With RPBE//r2SCAN+rVV10, we obtain for 1,2-ethanedithiol adsorbed on bare ruthenium(0001) (1.01 nm² supercell) (remark: not checked against measurements) a molecular adsorption energy (negative if bound) of -1.03 eV.

Calculations on PCl3 adsorbed on Si(110), with one H on each top Si atom (1.25 nm² cell) with HSE06-D3(BJ)//r2SCAN+rVV10 (remark: not checked against measurements) yield a molecular adsorption energy (negative if bound) of -0.42 eV.

With rev-vdW-DF2//r2SCAN+rVV10, we obtain for Mo(CO)6 adsorbed on a full inhibitor layer of bis(dimethylamino)dimethylsilane (bound by SiMe2(NMe2)2 + H* → SiC4H12N* + C2H7N; 1.8 per nm²) on a-Al2O3 with a surface OH coverage of 7.2 per nm² (1.11 nm² supercell) (remark: not checked against measurements; one patch of a glass that a learned potential made; the slab has a lower form) a molecular adsorption energy (negative if bound) of -0.43 eV.

Calculations on C6H6 adsorbed on bare tungsten(110) (1.13 nm² supercell) with RPBE//r2SCAN+rVV10 (remark: not checked against measurements) yield a molecular adsorption energy (negative if bound) of -0.93 eV.

With ωB97M-V//r2SCAN+rVV10, we obtain for HfI4 adsorbed on a full inhibitor layer of trimethoxy(propyl)silane (bound by Si(nPr)(OMe)3 + H* → SiC5H13O2* + CH4O; 2.5 per nm²) on amorphous HfO2 with 6.7 OH per nm² (1.19 nm² cell) (remark: not checked against measurements; one patch of a glass that a learned potential made) a molecular adsorption energy (negative if bound) of -0.66 eV.

With rev-vdW-DF2//r2SCAN+rVV10, we obtain for dicarbonyl(methylcyclopentadienyl)(nitrosyl)molybdenum adsorbed on a full inhibitor layer of acetylacetone (enol) (bound by Hacac → C5H7O2* + ½ H2; 3.3 per nm²), less one molecule per cell, on bare molybdenum(110) (1.54 nm² supercell) (remark: not checked against measurements) a molecular adsorption energy (negative if bound) of -0.69 eV.

Calculations on bis(ethylcyclopentadienyl)ruthenium adsorbed on a full inhibitor layer of iodoethane (bound by EtI → C2H5* + I*; 2.7 per nm²), less one molecule per cell, on bare Cu(111) (1.48 nm² cell) with r2SCAN+rVV10 (remark: not checked against measurements) yield a molecular adsorption energy (negative if bound) of -1.12 eV.

Calculations on MoOCl4 adsorbed on a full inhibitor layer of butylphosphonic acid (bound by BuPO3H2 + OH* → PC4H10O3* + H2O; 3.4 per nm²) on a-SiO2 with a surface OH coverage of 4.1 per nm² (1.45 nm² supercell) with optB88-vdW//r2SCAN+rVV10 (remark: not checked against measurements; one patch of a glass that a learned potential made; the slab has a lower form) yield a molecular adsorption energy (negative if bound) of -1.02 eV.

With optB88-vdW//r2SCAN+rVV10, we obtain for Si2H6 adsorbed on bare Si0.5Ge0.5(100), with buckled dimers (p(2×2)) (1.22 nm² cell) (remark: not checked against measurements; one random arrangement of the alloy) a molecular adsorption energy (negative if bound) of -0.61 eV.

Calculations on MoOCl4 adsorbed on a full inhibitor layer of pyridine (bound by pyridine → C5H4N* + ½ H2; 4.5 per nm²), less one molecule per cell, on clean TiN(100) (1.78 nm² supercell) with r2SCAN+rVV10 (remark: not checked against measurements) yield a molecular adsorption energy (negative if bound) of -3.06 eV.

Calculations on MoO2Br2 adsorbed on (3 NH2 + 1 NH3) per 4 top Al atoms on AlN(0001) (1.00 nm² supercell) with optB88-vdW//r2SCAN+rVV10 (remark: not checked against measurements; includes a surface proton's move; the polar slab has an unscreened field) yield a molecular adsorption energy (negative if bound) of -0.72 eV.

With ωB97M-V//r2SCAN+rVV10, we obtain for H2 adsorbed on a full inhibitor layer of ethanol (bound by EtOH + OH* → C2H5O* + H2O; 4.1 per nm²) on a-TiO2 with a surface OH coverage of 4.1 per nm² (1.46 nm² supercell) (remark: r2SCAN+rVV10 missed its lab check on layers' densities and losses; one patch of a glass that a learned potential made) a molecular adsorption energy (negative if bound) of -0.11 eV.